{"compound": "ScGeO", "space_group": "P4/nmm", "system": "(101)-oriented surface", "method": "DFT-r2SCAN", "work function φ [eV]": 4.3}